Computed values

Q: What does a mean-field microkinetic model on optB88-vdW//rev-vdW-DF2 (worse than guessing on published processes) give for thermal ALD of NbSi2 on Si-terminated NbSi2(10-12) from NbCp(CO)4, then SiH3CH3 (doses: 10 Pa for 2 s then 100 Pa for 10 s, with 5 s purges) (remark: this model missed its lab check; the model has no sink for the precursor's carbon, so any that stays limits growth; saturation is unsure, as dense layers rebuild the surface; no growth of NbSi2, with solid SiC favoured; that may be false, as this functional puts deposition too far uphill; not yet steady)?
A: The net Nb loading per cycle at T = 400 °C is 0.00 atoms/nm² and the net Si loading per cycle at T = 400 °C is 0.00 atoms/nm².